| compound | space group | case | functional | elastic strain energy [meV atom⁻¹] | mean in-plane stress (negative in compression) [GPa] |
|---|---|---|---|---|---|
| C | R-3m, #166 | biaxially strained by -3% in the (0001) plane, cell otherwise fixed | r2SCAN+rVV10 | 68.96 | -43.52 |